[PBEsol] Au2In3Sn (R3m, No. 160), neutral gold-on-tin antisite defect, 24 atoms/cell (remark: doubtful): near-Fermi-level density of states (DOS, window half-width ≈ 0.4 eV) = 0.341 states/eV per atom
[MS2] ordered NiGe0.25Si0.75 (R3, No. 146): near-Fermi-level density of states (DOS, window half-width ≈ 0.4 eV) = 0.364 states/eV per atom